Simulation summary

Compound, Case, Theory, Remark, Result
Ni_Al at the Σ3 (112)[1-10] STGB in CsCl-type IrAl, area per solute atom of 0.88 nm², RPBE, not checked against measurements, segregation energy from a substitutional site in bulk IrAl (negative if bound) (most stable site) -0.34 eV
Cu on the Ir site at the coincidence interface between IrAl(110) and O-terminated α-quartz SiO2(0001), "solute occupying the most open Ir site, one per 1.27 nm², surface cells matched 10:6, rotated by 0°, SiO2 strained 1.4% and -0.6%", DFT (r2SCAN), "not checked against measurements; an idealized interface, with no sites tried inside the SiO2; the partner has distorted; the host has moments that may be an artifact", segregation energy from a substitutional site in bulk IrAl (negative if bound) -2.13 eV